- Li₂AuO₂ (I4/mmm, #139): r2SCAN net magnetization 0.00 μB/atom